{"compound": "non-crystalline InGaZnO4 formed by cooling at 270 kelvin per picosecond", "system": "O atom (bonded to 1 In, 1 Ga and 2 Zn; 2.92 Å from the defect) at an O vacancy (charge 0; the missing O was bonded to 2 Ga and 1 Zn; nearest metals Zn at 1.6 Å, Ga at 1.8 Å, Ga at 1.8 Å, Zn at 3.2 Å and In at 3.4 Å)", "method": "HSE06 on r²SCAN geometries", "remark": "such values missed their lab check; a learned potential made the glass", "NQCC C_Q for ¹⁷O [MHz]": -2.61}
{"compound": "bare Ir(111)", "system": "surface Ir atom (bonded to 2 H and 9 Ir; level with the adsorbate-free surface's top heavy atom) beside reacted trisilylamine (split into H3NSi3 (on Ir) and 6 × H (on Ir)), coverage 0.98 per nm²", "method": "r²SCAN+rVV10", "remark": "other products may be lower", "smallest bonded Ir–H distance [angstrom]": 1.88, "longest Ir–H bond length [angstrom]": 1.89, "minimum Ir–Ir bond length [angstrom]": 2.68, "longest Ir-Ir bond distance [angstrom]": 2.77}
{"compound": "4H-SiC", "system": "substitutional Mg impurity at the Si site, 4H polytype, charge -2, C3v symmetry, local vibrational mode: the highest of 4, mostly of atoms other than the defect's Mg, 2-fold degenerate", "method": "r²SCAN", "remark": "may lie within the host's longitudinal optical band", "kinetic energy fraction of the mode localised on the largest contributor of the 3 C neighbours at 2.08 Å from the defect Mg": 0.20, "2nd largest fractional contribution to the mode kinetic energy among the 3 C neighbours 2.08 Å away from the Mg of the defect": 0.18, "squared amplitude of the normalised mass-weighted eigenvector on a C atom 2.08 Å from the defect Mg, 3rd largest of 3 such values": 0.17, "fraction of the mode's kinetic energy on a C atom 2.09 Å from the defect's Mg atom": 0.04}
{"compound": "tetragonal Au4Sc", "space_group": "I4/m, No. 87", "method": "r²SCAN + Boltzmann transport with electron-phonon scattering", "remark": "this method missed its lab check", "phonon-limited electrical resistivity along a at 295 K [μΩ-cm]": 10.9, "electron-phonon resistivity at 295 K along [001] [μΩ-cm]": 11.1, "phonon-limited electrical resistivity at 295 K from the direction-averaged conductivity [μΩ-cm]": 10.9, "EMFP at 295 K (ρλ product / phonon-limited resistivity) [nm]": 15.2}
{"compound": "amorphous In–Zn mixed oxide, In:Zn = 1:1 in at.%", "method": "r²SCAN", "remark": "a learned potential made the glass; this method's gaps are too narrow, to judge by measurements; larger cells give narrower gaps", "theoretical electronic band gap, tail states included [eV]": 0.90}
{"compound": "substrate-free HfO2 film 3 cation layers thick, cut parallel to the (101) plane of the tetragonal P42/nmc crystal", "system": "indexed on a 3.6 × 3.6 × 5.2 Å cell, with 4 × (O replaced by 2 F) on each face per 45 Å² cell", "method": "r²SCAN+rVV10", "remark": "not checked against measurements; it may have no barrier to the lower form; only metastable", "mean bond distance for surface fluorine with 1 nearest-neighbour cation [angstrom]": 1.88, "mean QTAIM charge of surface fluorine bonded to 1 cation [e]": -0.64, "mean surface M–(μ_3-F) bond distance [angstrom]": 2.18, "average net atomic charge (Bader) of surface fluorine with 3 cation neighbors [e]": -0.76, "mean surface M–(μ_4-O) bond distance [angstrom]": 2.22, "average net atomic charge (Bader) of surface oxygen with 4 cation neighbors [e]": -1.34}
{"compound": "lone Mo adatom on the In-alloyed Cu(111) surface, with In in 25% of top-layer sites", "method": "transition-state theory on r²SCAN+rVV10", "remark": "not checked against measurements; functionals disagree on its spin; the added element's arrangement is assumed", "adatom hop rate per path along the easy diffusion direction at 25 °C [s⁻¹]": 36000, "adatom hop rate per path along the easy diffusion direction at 100 °C [s⁻¹]": 1.3e+06, "adatom hop rate per path along the easy diffusion direction at 250 °C [s⁻¹]": 7.5e+07, "adatom hop rate per path along the easy diffusion direction at 400 °C [s⁻¹]": 7.2e+08}
{"compound": "calcium- and hafnium-codoped wurtzite GaN, with 4.17% and 4.17% of cation sites occupied, respectively", "system": "stress-free, one quasi-random Ga44Ca2Hf2N48 cell, uniform polarization reversal through the layered hexagonal structure", "method": "r²SCAN+rVV10", "remark": "not checked against measurements", "ΔEsw (switching barrier) [meV per formula unit]": 411.9, "energy of the switched state relative to the initial state, with the dopant sites unchanged [meV per formula unit]": 3.7, "Psp (half the switching charge along c) [μC/cm2]": 129.4}
{"compound": "Si dangling bond with two Si and one O back bonds near the Si(001)/HfO2 interface", "system": "0.6 Å into the Si from interface 2, the lower (001) face of Si against HfO2, total charge +1, reaction: Si-H + H on an anion → bare Si + H2", "method": "HSE06", "remark": "one path at one site in one model; the reactants have a lower arrangement; this method missed its lab check", "barrier for the forward reaction [eV]": 1.60, "energy of the final state relative to the initial state [eV]": 1.52}
{"compound": "H-terminated Ge(001)-(2×1) under +1.5% in-plane strain", "system": "reaction H* + H* → H2(g) (recombinative desorption) at neighbouring atoms of two dimers in one row (Ge-H and Ge-H), 2.64 nm² cell", "method": "transition-state theory on RPBE//r²SCAN+rVV10", "remark": "r2SCAN+rVV10 missed its lab check on barriers", "lg(k/s⁻¹) at 300 °C": 1.2, "lg(k/s⁻¹) at 400 °C": 3.0, "lg(k/s⁻¹) at 500 °C": 4.3}
{"compound": "amorphous SiO2 with 4.1 OH per nm²", "system": "etch step (*O)2SiF2 + HF(g) → (*O)SiF3 + *OH (HF breaking the Si-O back bond; once the site has reacted with 1 HF), at a site where one Si atom starts bonded to F at 1.57, F at 1.58, O at 1.59, O at 1.61 Å, 1.45 nm² cell", "method": "transition-state theory on ωB97M-V//r²SCAN+rVV10 with a CCSD(T) cluster correction", "remark": "r2SCAN+rVV10 missed its lab check on barriers; one patch of a glass that a learned potential made; one site of one small amorphous model; the surface is metastable, as it has a lower form", "log10(rate/s⁻¹) per free site, from the gas at 1 Torr and 25 °C": -12.9, "log10(rate/s⁻¹) per free site, from the gas at 1 Torr and 250 °C": -6.3, "log10(rate/s⁻¹) per free site, from the gas at 1 Torr and 600 °C": -2.7, "log10 of the first-order rate constant in s⁻¹ for reaction of the adsorbed reactant at 25 °C": -12.2, "log10 of the first-order rate constant in s⁻¹ for reaction of the adsorbed reactant at 250 °C": -1.6, "log10 of the first-order rate constant in s⁻¹ for reaction of the adsorbed reactant at 600 °C": 4.0}
{"compound": "GeP3", "space_group": "R-3m", "system": "r2SCAN structure", "method": "PBEsol + Boltzmann transport with a constant mean free path", "remark": "not checked against measurements", "transverse orbital magnetoresistance Δρ/ρ at Bλ = 100 T nm (averaged over three axes) [%]": 0.79, "transverse orbital magnetoresistance Δρ/ρ at Bλ = 1000 T nm (averaged over three axes) [%]": 27, "longitudinal orbital magnetoresistance Δρ/ρ at Bℓ = 100 T nm, averaged over three axes [%]": 0.42, "longitudinal orbital magnetoresistance Δρ/ρ at Bℓ = 1000 T nm, averaged over three axes [%]": 16}
{"compound": "amorphous Ta2O5 with 4.7 OH per nm²", "system": "tricarbonyl(trimethylenemethane)ruthenium adsorbed on a full inhibitor layer of ethanol (bound by EtOH + OH* → C2H5O* + H2O; 4.7 per nm²), less one molecule per cell,, 1.27 nm² cell", "method": "r²SCAN+rVV10", "remark": "not checked against measurements; one patch of a glass that a learned potential made; the slab has a lower form", "molecular E_ads, negative for exothermic adsorption [eV]": -0.65}
{"compound": "gas-phase dissociative ionization e⁻ + Si(NMe2)3(OEt) → Si(NMe2)3 + OEt⁺ (rearranged) + 2 e⁻", "method": "r²SCAN-D4//ωB97X-D3(BJ)", "remark": "not checked against measurements", "thermodynamic threshold energy at 0 K [eV]": 11.22}
{"compound": "Ba3Hf2O7 member of the Ruddlesden-Popper homologous series", "system": "(001) film at 0% biaxial strain, space group I4/mmm", "method": "PBEsol", "remark": "not checked against measurements", "lowest zone-centre optical mode frequency (24-atom cell, LO–TO splitting neglected) [cm-1]": 34, "maximum zone-center optical frequency ω_max for the 24-atom cell excluding LO-TO splitting [cm-1]": 805}
{"compound": "diamond cubic Si", "space_group": "Fd-3m", "system": "interstitial Os, charge -1, spin 1/2, about D2d symmetry, nucleus: Si with 4 Si at 2.35 to 2.36 Å, 5.95 Å from the atom with the most spin, mean of 4 alike", "method": "HSE06", "spin density integrated over the atom's Voronoi cell [electrons]": -0.002}
{"compound": "cubic BN", "space_group": "F-43m, No. 216", "system": "H interstitial, in its lowest form at each charge", "method": "DD-r²SCAN", "remark": "not checked against measurements", "defect relaxation volume in charge state +1 at EF = E_VBM [Å³]": 4.0, "ΔV_rel (q = +1, EF = EC) [Å³]": 4.6, "lowest (most negative or least positive) strain derivative of the formation energy among defect orientations, (001) biaxial tension, charge state +1, Fermi level at the valence band maximum [meV/%]": -177, "upper bound over defect orientations of the formation energy change per unit tensile biaxial strain in the (001) plane, charge +1, Fermi level at VBM [meV/%]": -130, "strain sensitivity of the defect formation energy under [110] uniaxial tensile stress, signed minimum over orientations (q = +1, Fermi level at VBM) [meV/%]": -154, "maximum strain derivative of the defect formation energy over orientations, uniaxial tension along [110], charge state +1, Fermi level at the VBM [meV/%]": -24}
{"compound": "In-substituted wurtzite GaN (16.7% cation-site substitution)", "system": "(0001) film at 0% biaxial strain, one quasi-random Ga40In8N48 cell, single domain", "method": "r²SCAN+rVV10", "remark": "not checked against measurements", "stiffness tensor element c11 [GPa]": 332, "stiffness tensor element c12 [GPa]": 133, "stiffness tensor element c13 [GPa]": 100, "stiffness tensor element c33 [GPa]": 362, "stiffness tensor element c44 [GPa]": 86}
{"compound": "gas-phase cleavage of the parent ion GaCl2(NC4H8)⁺ into the fragment ion GaCl(NC4H8)⁺ and atomic Cl", "system": "ligand: pyrrolidino", "method": "ωB97M-V//ωB97X-D3(BJ)", "remark": "not checked against measurements", "dissociation energy (T = 0 K) [eV]": 3.35}
{"compound": "a-InGaZnO (In:Ga:Zn = 1:1:4)", "system": "O atom (bonded to 2 In and 1 Zn at 1.88 to 2.06 Å), defect-free, quenched sample 3", "method": "HSE06 on r²SCAN geometries", "remark": "such values missed their lab check; a learned potential made the glass", "NQCC C_Q for ¹⁷O [MHz]": 3.54}
{"compound": "gas-phase dissociative electron attachment e⁻ + MoO(OMe) → MoO + OCH3⁻", "method": "ωB97M-V//ωB97X-D3(BJ)", "remark": "not checked against measurements", "thermodynamic threshold energy at 0 K [eV]": 2.99}
{"compound": "amorphous Ga-Zn oxide (Ga:Zn = 5:1)", "system": "Zn atom (neighbours O at 1.86, 1.89 and 1.91 Å; nearest metal Zn at 2.89 Å; 1.98 Å from the defect) at an O vacancy (charge +1; the missing O was bonded to 2 Ga and 2 Zn; nearest metals Ga at 1.8 Å, Zn at 2.0 Å, Zn at 2.2 Å, Ga at 2.3 Å and Ga at 3.2 Å)", "method": "r²SCAN", "remark": "a learned potential made the glass; this form is never the stable one in HSE06", "l = 0 component of the spin population in the atom's PAW augmentation sphere [electrons]": 0.004, "p spin population ρp inside the atom's PAW sphere [electrons]": 0.017, "d component of the site-projected spin magnetisation (PAW sphere) [electrons]": 0.016}
{"compound": "gas-phase oxidative addition MoHCp(CO)2 + NH3 → MoH2(NH2)Cp(CO)2", "method": "PW6B95-D3(BJ)//ωB97X-D3(BJ)", "remark": "the same calculation in ωB97M-V missed its lab check on transition metals' reaction enthalpies; a species has a lower, rearranged form", "ΔH of reaction at 298 K [kJ/mol]": -6.0}
{"compound": "tetragonal (P42/nmc) Hf0.5Zr0.5O2 with Al on 12.5% of the cation sites and compensating vacancies on 3.12% of the O sites", "system": "clamped to the polar phase's (001) plane at 0% biaxial strain, in its own lowest orientation, one quasi-random Hf14Zr14Al4O62 cell", "method": "r²SCAN+rVV10", "remark": "not checked against measurements; the tetragonal cell is distorted, and is tetragonal only on average", "ε∞ (mean)": 4.68}